Task: estimate the Boltzmann equation in PET-MAD, on a structure that the potential relaxed and DFT didn't result for ordered Hg0.5Cd0.5SnP2 (space group No. 82) (temperature: 300).
Answer: orientationally averaged κph at T = 300 K from the BTE with MLIP force constants 5.83 W/(m·K), lattice thermal conductivity along the most conductive direction at 300 K from the Boltzmann transport equation with a machine-learned potential 5.92 W/(m·K), min. principal κL (300 K, BTE, MLIP) 5.65 W/(m·K), κL anisotropy (max/min) at 300 K from the phonon BTE with an ML potential 1.05, mean phonon thermal conductivity κph at 300 K for isotopically pure material (Boltzmann transport, machine-learned force field) 5.96 W/(m·K) and MLIP-predicted mean relative line width of the phonon modes at 300 K from the Peierls-Boltzmann equation 0.78 %

Task: estimate the r2SCAN result for C15 Fe2Gd.
Answer: atomic volume 16.8 Å³/atom

Task: estimate the r2SCAN result for NiLuSrH5 (space group No. 11).
Answer: bulk modulus B 69 GPa

Task: estimate the r²SCAN+rVV10 result for the (100) surface of Li6Cu2ZnGe3 (space group Imm2).
Answer: γ_surf 1.09 J m-2

Task: estimate the r2SCAN result for the (02-21) surface of Sn6Zn7Cs4Sb10 (space group No. 161).
Answer: γ_surf 0.41 J m-2

Q: What does HSE06 give for Th3P4 (space group No. 220)?
A: The theoretical Eg (direct) is 0.79 eV.
Measurements on it find a band gap of 0.43 eV (Th3P4 type).

Task: estimate the r²SCAN+U result for Cu8Sr16O23 (space group No. 2).
Answer: bulk modulus B 102 GPa

Q: What does r2SCAN give for the (1 9 1) surface of Sn3MoTa6Hf2 (space group No. 66)?
A: The E_vac − EF is 3.95 eV.

Q: What does r²SCAN+U give for WUO6 (space group No. 4)?
A: The magnetic moment per atom is 0.00 μ_B/atom.

Q: What does r2SCAN give for AuPd4O5 (space group No. 84)?
A: The magnetic moment per atom is 0.00 μ_B/atom.

Q: What does ensemble Monte Carlo (on r²SCAN's valleys corrected by HSE06) give for ScBiO4 (space group No. 65) (bands: hse06, direction: fastest, kelvin: 300, field: 300, length: 50)?
A: The maximum electron drift velocity is 2.39 10⁷ cm/s, the field strength at which the electron drift velocity rises to 90% of its maximum is 200 kV/cm, the drop in electron drift velocity from its peak to its value at twice the peak field is 12 %, the electron drift velocity vd at E = 300 kV/cm is 2.39 10⁷ cm/s, the average electron energy at 300 kV/cm is 0.282 eV and the mean electron velocity over the first 50 nm of travel (E = 300 kV/cm) is 2.44 10⁷ cm/s.

Q: What does r2SCAN give for ZnMg2N2 (space group No. 166)?
A: The magnetic moment per atom is 0.00 μ_B/atom.

Q: What does r2SCAN give for Ti2HfB6 (space group No. 191)?
A: The crystallographic density Dx is 6.97 g/cm3, the E_compound − E_competing phases is 11 meV/atom, the cohesive energy (E_coh) is 6.96 eV/atom and the DOS(EF) is 0.12 per eV per atom.

Q: What does r²SCAN+U give for ScNiO3 (space group No. 14)?
A: The atomic volume is 9.6 Å³/atom.

Q: What does PBEsol give for the (0 1 0) surface of ordered ZnHf0.5Ti0.5N2 (space group No. 7)?
A: The γ_surf is 1.42 J m-2.

Task: estimate the r²SCAN+D4 result for Ge4Te5 (space group No. 164).
Answer: atomic volume 27.4 Å³/atom